In the lab, Mg3Al2N4 (hexagonal) shows a density of 3.05 g/cm³. At the PBEsol level, Mg₃Al₂N₄ [#15] shows a lattice constant a of 9.860 Å, a b of 7.264 Å, a lattice parameter c of 5.430 Å, a mass per unit volume of 3.124 g/cm3, a mean nearest-neighbour (NN) spacing of 1.976 Å and a conventional-cell β of 90.23 degrees.
According to PBE, CdZn₅S₆ [#8] (ε_biax = +0.8% in the (100) plane) has a lattice constant a of 20.22 Å, a b of 3.924 Å, a lattice parameter c of 6.446 Å, a mass per unit volume of 4.102 g/cm3, a mean nearest-neighbour (NN) spacing of 2.376 Å and a shortest S–neighbor distance in the first coordination shell of 2.335 Å.
Measurements on unstrained MgSiO3 (phase not stated) find a density of 3.18 g/cm³. At the PBE level, MgSiO₃ [#12] (+0.75% strain applied along the [010] axis) shows a lattice constant a of 12.77 Å, a b of 2.941 Å, a lattice parameter c of 5.633 Å, a mass per unit volume of 3.202 g/cm3, a mean nearest-neighbour (NN) spacing of 1.713 Å and a shortest O–neighbor distance in the first coordination shell of 1.604 Å.
At the PBEsol level, ordered Sc₀.₆In₀.₄N [#166] shows a lattice constant a of 3.234 Å, a lattice parameter c of 38.91 Å, a mass per unit volume of 6.143 g/cm3, a mean nearest-neighbour (NN) spacing of 2.255 Å, a shortest N–neighbor distance in the first coordination shell of 2.235 Å and a d_max from N to its first coordination shell of 2.315 Å.
According to PBEsol, Ni₃Au [#44] has a lattice constant a of 2.667 Å, a b of 8.412 Å, a lattice parameter c of 4.344 Å, a mass per unit volume of 12.71 g/cm3, a mean nearest-neighbour (NN) spacing of 2.482 Å and a shortest Au–neighbor distance in the first coordination shell of 2.537 Å.
As measured, CoFe (Pm-3m) has a = 2.857 Å (CsCl type) and a density of 8.23 g/cm³ (wairauite, calculated from X-ray cell). According to PBEsol, alpha′-CoFe has a lattice constant a of 2.800 Å, a mass per unit volume of 8.684 g/cm3 and a mean nearest-neighbour (NN) spacing of 2.425 Å.
At the PBE level, PtNi₃Si₄ [#26] shows a lattice constant a of 3.409 Å, a b of 11.53 Å, a lattice parameter c of 5.306 Å, a mass per unit volume of 7.697 g/cm3, a mean nearest-neighbour (NN) spacing of 2.319 Å and a shortest Pt–neighbor distance in the first coordination shell of 2.386 Å.
At the PBE level, TaReMo₂P₄ [#25] (ε_biax = +2% in the (001) plane) shows a lattice constant a of 3.262 Å, a b of 3.320 Å, a lattice parameter c of 11.16 Å, a mass per unit volume of 9.387 g/cm3, a mean nearest-neighbour (NN) spacing of 2.481 Å and a shortest P–neighbor distance in the first coordination shell of 2.468 Å.